| Crystal | Case | Theory | Remark | Result |
|---|---|---|---|---|
| aqueous-phase peroxyacetic acid oxidation of the Si-H bond in a Si(SiH₃)(SnH₃)(OH)-H cluster representing SiGeSn | 1 M etchant, +3 explicit H2O, multi-step oxidation | ωB97M-V/SMD//B3LYP-D4 | this method missed its lab check | Δ‡G at 25 °C (greatest increase from the reactants or any preceding local minimum) 115.4 kJ mol⁻¹; log10 k (Eyring, per bond, k in s⁻¹, 25 °C, 1 M etchant) -7.4; log10 of the bimolecular Eyring rate constant per bond (L mol⁻¹ s⁻¹, 25 °C, dilute limit) -7.4 |
| the aqueous cleavage of the Sb-O bond of Sb(OH)2-OSb(OH)2 (a cluster model of the native oxide of a III-V compound of Sb) by HF with H3O⁺ | 3 further explicit waters, etchant at 1 mol/L, its parts already together, associative path | r²SCAN-D4/SMD//B3LYP-D4 | this method missed its lab check; rough, as its top isn't a saddle | Δ‡G at 25 °C (greatest increase from the reactants or any preceding local minimum) 23.6 kJ mol⁻¹; base-10 logarithm of the per-bond Eyring rate in s⁻¹ at 25 °C and a pre-associated etchant concentration of 1 mol L⁻¹ 8.7 |
| wet-etch step in which aqueous OH⁻ cleaves the SiC or SiCO model cluster Si(OH)₂F-CH₂SiH₃ at the Si-C bond | associative pathway, 3 additional explicit waters, etchant concentration 1 mol/L | ωB97M-V/SMD//B3LYP-D4 | this method missed its lab check | Δ‡G at 25 °C (greatest increase from the reactants or any preceding local minimum) 115.1 kJ mol⁻¹; log10 k (Eyring, per bond, k in s⁻¹, 25 °C, 1 M etchant) -7.4; log10 of the bimolecular Eyring rate constant per bond (L mol⁻¹ s⁻¹, 25 °C, dilute limit) -3.7 |
| aqueous cleavage of the Si-O bond of Si(OH)3-OAl(OH)3⁻ (a cluster model of a silicate of Al) by HF with H3O⁺ | explicit solvation by 3 extra waters, 1 molar etchant in preassociated form, associative channel | PBE0-D3(BJ)/SMD//B3LYP-D4 | this method missed its lab check; the metal has fewer neighbors than in many solids, so may react far more easily than its film; the metal may hold too few waters; forms with a further bridge, which can be much lower, were left out | Δ‡G at 25 °C (greatest increase from the reactants or any preceding local minimum) 60.9 kJ mol⁻¹; base-10 logarithm of the per-bond Eyring rate in s⁻¹ at 25 °C and a pre-associated etchant concentration of 1 mol L⁻¹ 2.1 |
| Si–Si bond breaking by HF attack on Si(OH)₃-SiH₃ in water (cluster model for Si) | associative pathway, 3 additional explicit waters, etchant concentration 1 mol/L | ωB97M-V/C-PCM//B3LYP-D4 | this method missed its lab check | Δ‡G at 25 °C (greatest increase from the reactants or any preceding local minimum) 79.7 kJ mol⁻¹; log10 k (Eyring, per bond, k in s⁻¹, 25 °C, 1 M etchant) -1.2 |
| aqueous-phase Si–C bond cleavage by H2O in a Si(OH)₃-CH₃ cluster model of low-k organosilicate glass | associative pathway in pure water, 3 extra explicit H2O | PBE0-D3(BJ)/SMD//B3LYP-D4 | this method missed its lab check | Δ‡G at 25 °C (greatest increase from the reactants or any preceding local minimum) 201.1 kJ mol⁻¹; log10 of the pseudo-first-order Eyring rate constant per bond in s⁻¹ at 25 °C in pure water -22.4 |
| aqueous reaction between the OH⁻ anion and SiH(SiH₃)₂-H (a cluster analogue of silicon) that breaks the Si–H bond | associative pathway, 6 additional explicit waters, etchant concentration 1 mol/L | ωB97M-V/C-PCM//B3LYP-D4 | this method missed its lab check | Δ‡G at 25 °C (greatest increase from the reactants or any preceding local minimum) 73.7 kJ mol⁻¹; log10 k (Eyring, per bond, k in s⁻¹, 25 °C, 1 M etchant) -0.1 |
| aqueous cleavage of the Si-O bond of Si(CH3)3-OSi(OH)3 (a cluster model of a silylated oxide or low-k film) by acetic acid | associative pathway, 3 additional explicit waters, etchant concentration 1 mol/L | ωB97M-V/SMD//B3LYP-D4 | this method missed its lab check | Δ‡G at 25 °C (greatest increase from the reactants or any preceding local minimum) 117.5 kJ mol⁻¹; log10 k (Eyring, per bond, k in s⁻¹, 25 °C, 1 M etchant) -7.8; log10 of the bimolecular Eyring rate constant per bond (L mol⁻¹ s⁻¹, 25 °C, dilute limit) -7.8 |
| aqueous cleavage of the Si-C bond of Si(OH)2-CH2 in the ring Si(OH)2CH2(SiH2CH2)2 (a cluster model of SiC or SiCO) by F⁻ | associative pathway, 3 additional explicit waters, etchant concentration 1 mol/L | ωB97M-V/SMD//B3LYP-D4 | this method missed its lab check | Δ‡G at 25 °C (greatest increase from the reactants or any preceding local minimum) 145.1 kJ mol⁻¹; log10 k (Eyring, per bond, k in s⁻¹, 25 °C, 1 M etchant) -12.6; log10 of the bimolecular Eyring rate constant per bond (L mol⁻¹ s⁻¹, 25 °C, dilute limit) -12.6 |
| aqueous oxidation of the Si-H bond of Si(OSiH3)3-H (a cluster model of silicon's native oxide) by HO2⁻ | 1 M etchant, +3 explicit H2O, multi-step oxidation | ωB97M-V/C-PCM//B3LYP-D4 | this method missed its lab check; probably too high, as this functional overestimates saddles with a long O-O bond | Δ‡G at 25 °C (greatest increase from the reactants or any preceding local minimum) 69.9 kJ mol⁻¹; log10 k (Eyring, per bond, k in s⁻¹, 25 °C, 1 M etchant) 0.5 |
| the aqueous cleavage of the Si-N bond of Si(CH3)3-NHSiH3 (a cluster model of SiCN) by HF2⁻ | 3 further explicit waters, etchant at 1 mol/L, associative path | ωB97M-V/C-PCM//B3LYP-D4 | this method missed its lab check; ωB97M-V's Si-N barriers are far below those from measured etch rates | Δ‡G at 25 °C (greatest increase from the reactants or any preceding local minimum) 94.0 kJ mol⁻¹; log10 k (Eyring, per bond, k in s⁻¹, 25 °C, 1 M etchant) -3.7 |
| the aqueous cleavage of the Ge-O bond of Ge(OH)3-OSiH3 (a cluster model of SiGe's oxide) by acid hydrolysis with H3O⁺ | 3 further explicit waters, etchant at 1 mol/L, an alternative to the lowest path found, associative path | ωB97M-V/SMD//B3LYP-D4 | this method missed its lab check; probably too high, as the hydronium must stay beside the bond | Δ‡G at 25 °C (greatest increase from the reactants or any preceding local minimum) 65.3 kJ mol⁻¹ |
| Si(OSiH₃)₃–CH₃ + OH⁻(aq) (Si–C cleavage, low-k SiCOH cluster model) | associative pathway, 3 additional explicit waters, etchant concentration 1 mol/L | LC-ωPBE-D3(BJ)/SMD//B3LYP-D4 | this method missed its lab check; B3LYP-D4 and ωB97M-V disagree, so the saddle may be misplaced | Δ‡G at 25 °C (greatest increase from the reactants or any preceding local minimum) 149.8 kJ mol⁻¹; log10 k (Eyring, per bond, k in s⁻¹, 25 °C, 1 M etchant) -13.4 |
| aqueous cleavage of the Si-O bond of Si(OH)-O at a corner of the cube Si8O12, whose other corners bear H (a cluster model of SiO2) by water | associative reaction in pure water with 3 more waters included explicitly, alternative to the lowest route found | ωB97M-V/C-PCM//B3LYP-D4 | this method missed its lab check | Δ‡G at 25 °C (greatest increase from the reactants or any preceding local minimum) 112.0 kJ mol⁻¹ |
| the aqueous cleavage of the Si-H bond of Si(BH3⁻)(SiH3)(OH)-H (a cluster model of silicon with boron) by F⁻ | 3 further explicit waters, etchant at 1 mol/L, associative path | ωB97M-V/C-PCM//B3LYP-D4 | this method missed its lab check; continuum solvation is poor at so high a charge | Δ‡G at 25 °C (greatest increase from the reactants or any preceding local minimum) 108.4 kJ mol⁻¹; log10 k (Eyring, per bond, k in s⁻¹, 25 °C, 1 M etchant) -6.2 |
| Si-O bond breaking by HF(aq) in SiO₂ modeled as a Si(OH)F₂-OSiH₃ cluster | associative pathway, 3 additional explicit waters, etchant concentration 1 mol/L | PBE0-D3(BJ)/SMD//B3LYP-D4 | this method missed its lab check | Δ‡G at 25 °C (greatest increase from the reactants or any preceding local minimum) 38.0 kJ mol⁻¹; log10 k (Eyring, per bond, k in s⁻¹, 25 °C, 1 M etchant) 6.1 |